crystal  space group  case  functional  remark  core-level As 3d binding-energy shift (relative to the perfect crystal) [eV]
CuAu-I ordered GaInAs₂  P4̄m2  Ga-site Si, In and Ga in alternate (001) planes (the real alloy is mostly random), charge +1, atom: As with 1 Si at 2.40 Å, 1 Ga at 2.53 Å and 2 In at 2.66 Å, 2.4 Å from the defect  HSE06 ΔSCF on r2SCAN geometries  such values missed their lab check; one k-point can split like atoms by about 0.3 eV  0.54